First-principles data

r²SCAN+rVV10 predicts that a (211) slab of Sn5In3Na3 [P-43m, #215] has a surface energy γ of 0.63 J/m².